H2F3⁻ attack in water that opens the Si(OH)2O(SiH2O) ring (a cluster mimicking strained SiO2) at the Si–O bond of Si(OH)2-O (extra explicit waters: 3, etchant: 1 M, mechanism: associative) was studied in ωB97M-V/C-PCM//B3LYP-D4 (remark: this method missed its lab check; in ωB97M-V/SMD it lies below a neighboring minimum, so is no barrier from that side), where its free energy of the second transition state (Si–O bond breaking and hydrogen transfer) with respect to the isolated reactants at 25 °C equals -23.3 kJ mol⁻¹.